Computed values

## (101) face of α-cristobalite (SiO2) bearing 4.9 chlorine atoms per square nanometer, reaction Cl* + Hf(MeCp)2Me(OMe) → OMe* + Hf(MeCp)2MeCl (Hf(MeCp)2Me(OMe) = methoxo(methyl)bis(methylcyclopentadienyl)hafnium), A = 1.63 nm² per cell
HSE06-D3(BJ)//r²SCAN+rVV10 results
remark: r2SCAN+rVV10 missed its lab check on barriers; a higher saddle may lie on the way; an unconfirmed saddle
activation barrier (from the adsorbed state): 0.91 eV
transition-state energy (relative to the separated reactants): 0.17 eV

## wurtzite CoO(0001) with 5.7 bridging OH per nm² (a model of cobalt's native oxide), carrying the product of MoOF4 → MoOF3* + F*, reaction MoOF3* + H2 → MoHOF2* + HF, 1.40 nm² cell
r²SCAN+rVV10 results
remark: not checked against measurements; a lower path may exist; a spin crossing wasn't calculated; the precursor's own reaction is doubtful; the products lie above the transition state; the saddle covers only part of the step
activation barrier (from the adsorbed state): 0.91 eV
transition-state energy (relative to the separated reactants): 0.81 eV

## aminated m-HfO2(001) slab carrying bridge-bonded NH2 (3.8 nm⁻²) and bridge-bonded OH (3.8 nm⁻²), reaction N-H* + RuO4 → N-RuO3(OH)* (with one of the surface's N pulled off it and onto the Ru in the product's settled form), A = 1.06 nm² per cell
rev-vdW-DF2//r²SCAN+rVV10 results
remark: r2SCAN+rVV10 missed its lab check on barriers; includes a rearrangement of the surface; the slab has a lower form
activation barrier (from the adsorbed state): 1.58 eV

## Cu(100), with half a layer of Cl in fourfold hollows (c(2×2)), reaction Mo(CO)6 → Mo(CO)5* + CO* (and then CO leaves to the gas), 1.01 nm² cell
rev-vdW-DF2//r²SCAN+rVV10 results
remark: r2SCAN+rVV10 missed its lab check on barriers
activation barrier (from the adsorbed state): 1.47 eV
transition-state energy (relative to the separated reactants): 1.15 eV

## disordered RuO2 adlayer on Ru(0001) with surface OH coverage of 3.8 per nm² (model of native RuOx on Ru), reaction HfCp(OMe)3 → Hf(C5H5)(OMe)2* + OMe* (HfCp(OMe)3 = (cyclopentadienyl)trimethoxohafnium), A = 1.57 nm² per cell
rev-vdW-DF2//r²SCAN+rVV10 results
remark: r2SCAN+rVV10 missed its lab check on barriers; includes a change of the surface's moments; includes a rearrangement of the surface; its electronic state is in doubt; one patch of a glass that a learned potential made; the saddle may be that of another motion
activation barrier (from the adsorbed state): 1.53 eV

## bare Ir(111), reaction C4H9S* → C4H9* + S* at a full inhibitor layer of butanethiol (bound by BuSH → C4H9S* + ½ H2; 5.7 per nm²), 1.59 nm² cell
optB88-vdW//r²SCAN+rVV10 results
remark: r2SCAN+rVV10 missed its lab check on layers' densities and losses
activation barrier: 0.70 eV

## a-Al2O3 slab with 7.2 surface OH per nm², reaction O-H* + AsH3 → O-AsH2* + H2 (with that O pulled off the surface in the product's settled form, so that the unit has no bond to the surface), A = 1.11 nm² per cell
r²SCAN+rVV10 results
remark: this method missed its lab check on barriers; a lower path may exist; one patch of a glass that a learned potential made; the slab has a lower form
activation barrier (from the adsorbed state): 1.98 eV
transition-state energy (relative to the separated reactants): 1.57 eV

## bare TiN(100), reaction [C6H5N]H* + InCp → [C6H5N]In* + CpH (InCp = (cyclopentadienyl)indium) at a full inhibitor layer of aniline (bound by aniline → C6H6N* + ½ H2; 4.5 per nm²), less one molecule per cell,, 1.78 nm² cell
rev-vdW-DF2//r²SCAN+rVV10 results
remark: not checked against measurements; its electronic state is in doubt
activation barrier (from the adsorbed state): 1.50 eV

## hydroxylated monoclinic ZrO2(-111), with 4.5 bridging OH per nm², carrying the product of O-H* + MoO2(acac)2 → O-MoO2(acac)* + Hacac, reaction MoO2(acac)* + H2 → MoHO2* + Hacac, A = 1.33 nm² per cell
r²SCAN+rVV10 results
remark: not checked against measurements
activation barrier (from the adsorbed state): 1.51 eV
transition-state energy (relative to the separated reactants): 1.33 eV
reaction energy (from the separated reactants to the adsorbed products): 0.75 eV
reaction energy (from the separated reactants to the separated products): 1.62 eV
desorption energy of the gaseous product: 0.87 eV

## Mo(110) (clean surface), reaction C3H9Si* + H2 → C3H10Si + H* at a full inhibitor layer of (diethylamino)trimethylsilane (bound by SiMe3(NEt2) → C4H10N* + SiC3H9*; 1.3 per nm²), A = 1.54 nm² per cell
r²SCAN+rVV10 results
remark: this method missed its lab check on layers' densities and losses; a barrierless path may exist; a lower path may exist; the saddle may be that of another motion
activation barrier (from the adsorbed state): 0.74 eV
transition-state energy (relative to the separated reactants): 0.49 eV

## Pt(111) (clean surface), reaction HfCp(NMe2)3 → Hf(C5H5)(NMe2)2* + NMe2* (HfCp(NMe2)3 = (cyclopentadienyl)tris(dimethylamido)hafnium), A = 1.07 nm² per cell
rev-vdW-DF2//r²SCAN+rVV10 results
remark: r2SCAN+rVV10 missed its lab check on barriers; crowded by its periodic images; its electronic state is in doubt; other bonds change too; the saddle covers only part of the step; the saddle may be that of another motion
activation barrier (from the adsorbed state): 0.48 eV
transition-state energy (relative to the separated reactants): -2.10 eV

## clean (001) surface of C54-TiSi2, reaction C4H10O3P* + H2 → BuPO3H2 + H* at a full inhibitor layer of butylphosphonic acid (bound by BuPO3H2 → PC4H10O3* + H*; 3.8 per nm²), A = 1.57 nm² per cell
r²SCAN+rVV10 results
remark: this method missed its lab check on layers' densities and losses; a higher saddle may lie on the way; the slab has a lower form
activation barrier (from the adsorbed state): 0.81 eV
transition-state energy (relative to the separated reactants): 0.79 eV

## H-passivated Si(100)-2×1 with each dimer atom bonded to one H, reaction Si-H* + Hf(OiPr)4 → Si-Hf(OiPr)3* + iPrOH (Hf(OiPr)4 = tetraisopropoxohafnium), A = 2.36 nm² per cell
r²SCAN+rVV10 results
remark: this method missed its lab check on barriers
activation barrier (from the adsorbed state): 1.10 eV
transition-state energy (relative to the separated reactants): 0.35 eV

## pristine W-terminated WC(0001) surface, reaction HfCp(NMe2)3 → C11H22HfN3* + H* (by C-H scission; HfCp(NMe2)3 = (cyclopentadienyl)tris(dimethylamido)hafnium), A = 0.88 nm² per cell
RPBE//r²SCAN+rVV10 results
remark: r2SCAN+rVV10 missed its lab check on barriers; crowded by its periodic images
activation barrier (from the adsorbed state): 0.62 eV
transition-state energy (relative to the separated reactants): 1.00 eV

## Co(0001) slab carrying a complete H adlayer in the fcc hollows, reaction Ru(tmm)(CO)3 → Ru(tmm)(CO)2* + CO* (Ru(tmm)(CO)3 = tricarbonyl(trimethylenemethane)ruthenium), A = 0.84 nm² per cell
r²SCAN+rVV10 results
remark: this method missed its lab check on barriers; a lower path may exist
activation barrier (from the adsorbed state): 1.92 eV
transition-state energy (relative to the separated reactants): 1.41 eV

## amorphous Si3N4 with 4.3 NH2 and 4.3 NH per nm², reaction N-H* + HfCp(NMe2)3 → N-Hf(NMe2)3* + CpH (HfCp(NMe2)3 = (cyclopentadienyl)tris(dimethylamido)hafnium), 1.16 nm² cell
r²SCAN+rVV10 results
remark: this method missed its lab check on barriers; a lower, reacted state exists; crowded by its periodic images; its edge-sharing tetrahedra may be unusually reactive; one patch of a glass that a learned potential made; the slab has a lower form
activation barrier (from the adsorbed state): 1.35 eV

## amorphous Si2N2O (1.7 NH2/nm², 3.4 OH/nm², 3.4 NH/nm²), reaction N-H* + Ru(dmbd)(CO)3 → N-Ru(CO)3(dmbd·H)* (Ru(dmbd)(CO)3 = tricarbonyl(2,3-dimethylbutadiene)ruthenium), A = 1.18 nm² per cell
rev-vdW-DF2//r²SCAN+rVV10 results
remark: r2SCAN+rVV10 missed its lab check on barriers; a lower path may exist; its edge-sharing tetrahedra may be unusually reactive; one patch of a glass that a learned potential made; the slab has a lower form
activation barrier (from the adsorbed state): 1.90 eV
transition-state energy (relative to the separated reactants): 1.21 eV

## hydroxylated hexagonal La2O3(0001) slab with a surface OH concentration of 10.0 nm⁻², reaction O-H* + MoO2Cl2 → O-MoOCl2(OH)*, A = 1.20 nm² per cell
HSE06-D3(BJ)//r²SCAN+rVV10 results
remark: r2SCAN+rVV10 missed its lab check on barriers; a higher saddle may lie on the way; includes a surface proton's move; other bonds change too; the saddle may be that of another motion; the slab has a lower form; the surface has many forms, and lower ones may exist
activation barrier (from the adsorbed state): 0.95 eV

## bare W(110), reaction C9H13O3Si* + H2 → SiPh(OMe)3 + H* at a full inhibitor layer of trimethoxy(phenyl)silane (bound by SiPh(OMe)3 → SiC9H13O3* + ½ H2; 1.3 per nm²), 1.48 nm² cell
r²SCAN+rVV10 results
remark: this method missed its lab check on layers' densities and losses; some of the layer's molecules broke further as it was packed
activation barrier (from the adsorbed state): 0.48 eV
transition-state energy (relative to the separated reactants): 0.38 eV
reaction energy (from the separated reactants to the adsorbed products): -1.48 eV
reaction energy (from the separated reactants to the separated products): 2.61 eV
desorption energy of the gaseous product: 4.09 eV

## Ge(100)-(2×1), with one H on each dimer atom, reaction aniline → NHPh* + H* (by N-H scission), 1.28 nm² cell
r²SCAN+rVV10 results
remark: this method missed its lab check on barriers
activation barrier (from the adsorbed state): 1.09 eV
transition-state energy (relative to the separated reactants): 0.70 eV

## amorphous WO3 with 4.1 OH per nm² (a model of tungsten's native oxide), reaction Mo(NMe2)4 → Mo(NMe2)3* + NMe2* (Mo(NMe2)4 = tetrakis(dimethylamido)molybdenum), 1.46 nm² cell
r²SCAN+rVV10 results
remark: this method missed its lab check on barriers; from a constrained structure, not a true saddle; its electronic state is in doubt; one patch of a glass that a learned potential made
activation barrier (from the adsorbed state): 0.54 eV
transition-state energy (relative to the separated reactants): -1.52 eV

## Ru(0001), with a full layer of H in fcc hollows, reaction Hf(MeCp)2Me(OMe) → C14H19HfO* + H* (by C-H scission; Hf(MeCp)2Me(OMe) = methoxo(methyl)bis(methylcyclopentadienyl)hafnium), 1.01 nm² cell
r²SCAN+rVV10 results
remark: this method missed its lab check on barriers; crowded by its periodic images
activation barrier (from the adsorbed state): 1.62 eV

## Cu2O(100) with 5.6 bridging OH per nm² (a model of copper's native oxide), carrying the product of MoCp2H2 → MoH(C5H5)2* + H*, reaction MoH(C5H5)2* + H2 → MoH2(C5H5)* + CpH, A = 1.43 nm² per cell
rev-vdW-DF2//r²SCAN+rVV10 results
remark: not checked against measurements
activation barrier (from the adsorbed state): 1.99 eV
transition-state energy (relative to the separated reactants): 1.90 eV
reaction energy (from the separated reactants to the adsorbed products): 0.51 eV
reaction energy (from the separated reactants to the separated products): 1.56 eV
desorption energy of the gaseous product: 1.05 eV